DFT results

Al₄In₄ScY₃N₁₂ (P3m1, no. 156)
functional: PBE0+D3(BJ)
remark: doubtful: it includes the strain energy of another functional's geometry
E_mix (ref. ScInAlN₃ and YInAlN₃, both P3m1): 7.998 meV per atom

Al₂In₂ScYN₆ (Pm, no. 6)
functional: r2SCAN
E_mix (ref. ScInAlN₃ and YInAlN₃, both P3m1): 10.15 meV per atom